First-principles data

crystal & space group & method & remark & highest optical phonon frequency at Γ [cm-1] \\
\hline
ordered Cd$_{0.5}$Hg$_{0.5}$S$_{0.75}$Se$_{0.25}$ & Amm2 & PBEsol & without LO-TO splitting & 285 \\
TiTaAl$_2$ & P2/m & EAM (force field) & without LO-TO splitting & 282 \\